Formula & Case & Functional & Result \\
\hline
gaseous W(O)H & name: hydridooxotungsten & ωB97X-D3(BJ) & charge on the W atom from Hirshfeld population analysis (HPA) 0.47 e; charge on the O atom from Hirshfeld population analysis (HPA) -0.33 e; charge on the H atom from Hirshfeld population analysis (HPA) -0.14 e; Hirshfeld atomic spin population of tungsten 2.95; Hirshfeld atomic spin population of oxygen 0.01; Hirshfeld atomic spin population of hydrogen 0.05 \\
gaseous W(CO)5(NCMe)⁻ & doublet, in loosely held pieces, anion of: (acetonitrile)pentacarbonyltungsten & ωB97X-D3(BJ) & charge on the W atom from Hirshfeld population analysis (HPA) -0.05 e; Hirshfeld atomic spin population of tungsten 0.35 \\
gaseous WO2I⁻ & singlet, anion of: iododioxotungsten & ωB97X-D3(BJ) & charge on the W atom from Hirshfeld population analysis (HPA) 0.20 e; per-atom O Hirshfeld charge -0.45 e; charge on the I atom from Hirshfeld population analysis (HPA) -0.30 e \\
gaseous W(CO)5(CNMe)⁺ & doublet, cation of: pentacarbonyl(methyl isocyanide)tungsten & ωB97X-D3(BJ) & charge on the W atom from Hirshfeld population analysis (HPA) 0.15 e; lowest Hirshfeld charge on any carbonyl ligand 0.10 e; highest sum of the C and O Hirshfeld charges within one carbonyl ligand 0.12 e; Hirshfeld charge on the methyl isocyanide ligand 0.33 e; Hirshfeld atomic spin population of tungsten 0.63; lowest Hirshfeld spin population among the carbonyl ligands 0.05 \\
gaseous WO2(NH2)2⁻ & doublet, anion of: diamidodioxotungsten & ωB97X-D3(BJ) & charge on the W atom from Hirshfeld population analysis (HPA) 0.52 e; per-atom O Hirshfeld charge -0.50 e; charge on each amido ligand (Hirshfeld) -0.26 e; Hirshfeld atomic spin population of tungsten 0.82; integrated spin density on each O atom (Hirshfeld partitioning) 0.02; spin population per NH2 ligand (Hirshfeld) 0.07 \\
gaseous W(NtBu)2(NMe2)2⁻ & doublet, anion of: bis(tert-butylimido)bis(dimethylamido)tungsten (BTBMW) & ωB97X-D3(BJ) & charge on the W atom from Hirshfeld population analysis (HPA) 0.56 e; Hirshfeld charge on each tert-butylimido ligand -0.45 e; Hirshfeld charge per dimethylamido ligand -0.33 e; Hirshfeld atomic spin population of tungsten 0.77; Hirshfeld spin population on each tert-butylimido ligand 0.02; spin population on each dimethylamido group from Hirshfeld partitioning 0.10 \\
gaseous WO2I⁺ & singlet, cation of: iododioxotungsten & ωB97X-D3(BJ) & charge on the W atom from Hirshfeld population analysis (HPA) 1.11 e; per-atom O Hirshfeld charge -0.19 e; charge on the I atom from Hirshfeld population analysis (HPA) 0.26 e \\
gaseous WF5(SH)⁺ & doublet, cation of: pentafluoro(sulfanyl)tungsten & ωB97X-D3(BJ) & charge on the W atom from Hirshfeld population analysis (HPA) 1.04 e; least positive Hirshfeld partial charge among the fluorine atoms -0.11 e; most positive Hirshfeld charge on a single F atom -0.06 e; hydrosulphide ligand charge (Hirshfeld) 0.44 e; Hirshfeld atomic spin population of tungsten 0.01; integrated spin density on each F atom (Hirshfeld partitioning) 0.00 \\